A neutral Pt vacancy in VPt2S4Te2 (P-1) (36-atom cell) was studied in r²SCAN+D3(BJ), where its mean outward NN displacement Δr around the defect equals 0.044 Å and its largest atomic shift in the host crystal equals 0.322 Å.
A neutral missing Pt atom (site 2 of 4) in Sc2TiPt9 (P4/mmm) (calculated in a cell of 24 atoms) was studied in r²SCAN, where its mean outward NN displacement Δr around the defect equals -0.029 Å and its largest atomic shift in the host crystal equals 0.094 Å.
Within r²SCAN, a neutral La vacancy in LaPtCu4 (F-43m) (24-atom cell) is found to have a mean outward NN displacement Δr around the defect of -0.096 Å and a largest atomic shift in the host crystal of 0.131 Å.
Within r²SCAN, a neutral missing Ge atom in TlGeI3 (Pnma) (calculated in a cell of 40 atoms) is found to have a mean outward NN displacement Δr around the defect of 0.066 Å and a largest atomic shift in the host crystal of 0.350 Å.
Within r²SCAN, a neutral missing Se atom (next to 2 Ag and 2 Sn) in Ag2SnSe3 (Cm) (calculated in a cell of 36 atoms) is found to have a mean outward NN displacement Δr around the defect of 0.125 Å and a largest atomic shift in the host crystal of 0.666 Å.
A neutral missing In atom in InAlS3 (P6_3/mmc) (calculated in a cell of 30 atoms) was studied in r²SCAN, where its mean outward NN displacement Δr around the defect equals 0.051 Å and its largest atomic shift in the host crystal equals 0.629 Å.
A neutral Nb-on-Ta antisite (14-fold site) in Ta2NbW4 (Cm) (calculated in a cell of 28 atoms) was studied in r²SCAN, where its mean outward NN displacement Δr around the defect equals 0.002 Å and its largest atomic shift in the host crystal equals 0.010 Å.
A neutral Ga-on-Rh antisite in RhCoZnGa (F-43m) (calculated in a cell of 32 atoms) was studied in r²SCAN, where its mean outward NN displacement Δr around the defect equals 0.065 Å and its largest atomic shift in the host crystal equals 0.095 Å.
Within HSE06, a neutral Bi-on-Sb antisite in IrBiSb (P-1) (calculated in a cell of 36 atoms) is found to have a mean outward NN displacement Δr around the defect of 0.056 Å and a largest atomic shift in the host crystal of 0.072 Å.
Within r²SCAN+D3(BJ), a neutral S-on-Se antisite in GaAlSeS (P3m1) (calculated in a cell of 36 atoms) is found to have a mean outward NN displacement Δr around the defect of -0.039 Å and a largest atomic shift in the host crystal of 0.044 Å.
Within r²SCAN, a neutral Mn vacancy in MnIr3 (I4/mmm) (32-atom cell) is found to have a mean outward NN displacement Δr around the defect of -0.028 Å and a largest atomic shift in the host crystal of 0.041 Å.
A neutral missing Cu atom in MgCu2Zn10 (P-1) (calculated in a cell of 26 atoms) was studied in r²SCAN, where its mean outward NN displacement Δr around the defect equals -0.064 Å and its largest atomic shift in the host crystal equals 0.137 Å.
Within r²SCAN, a neutral Ni vacancy (site 4 of 9) in Fe3Co3PdNi9 (Pm) (32-atom cell) is found to have a mean outward NN displacement Δr around the defect of -0.015 Å and a largest atomic shift in the host crystal of 0.134 Å.
Within r²SCAN, a neutral missing Mg atom (site 1 of 2) in MgZnSiO4 (C2/m) (calculated in a cell of 28 atoms) is found to have a mean outward NN displacement Δr around the defect of 0.127 Å and a largest atomic shift in the host crystal of 0.142 Å.
A neutral Fe-on-Ge antisite in ordered Fe3Ge0.5Si0.5 (P4/mmm) (calculated in a cell of 32 atoms) was studied in PBEsol, where its mean outward NN displacement Δr around the defect equals 0.003 Å and its largest atomic shift in the host crystal equals 0.025 Å.
A neutral missing Ta atom in TaPO5 (P4/nmm) (calculated in a cell of 28 atoms) was studied in r²SCAN, where its mean outward NN displacement Δr around the defect equals -0.023 Å and its largest atomic shift in the host crystal equals 0.205 Å.